First-principles data

Task: estimate the rev-vdW-DF2 result for the reaction Ru(PhEt)(chd)* → Ru(cyclo[C(CH2CH2)CHCHCHCHCH])(chd)* + H* on Ru(10-15) precovered with 5.9 CO per nm² (1.69 nm² cell, PhEt: ethylbenzene, chd: 1,3-cyclohexadiene).
Answer: C-H distance in the transition state (breaking bond) 1.58 Å, magnitude of the transition state's imaginary frequency (rigid slab) 889 cm-1, net Bader charge on the adsorbate in the transition state -0.27 e and zero-point correction to the forward barrier -0.16 eV

Q: What does rev-vdW-DF2 give for *CH3C(O)2CHC(CH2)O → *CH3C(O)2CHC(CH)O + *H over Rh(100)?
A: The C-H distance in the transition state (breaking bond) is 1.61 Å, the magnitude of the transition state's imaginary frequency (rigid slab) is 807 cm-1, the net Bader charge on the adsorbate in the transition state is -1.32 e and the zero-point correction to the forward barrier is -0.16 eV.